DFT results

- MoGe2 (space group Pnma), (100) surface, 12.6 Å film: PBE (remark: doubtful: it includes the strain energy of another functional's geometry) surface energy 1.76 J/m2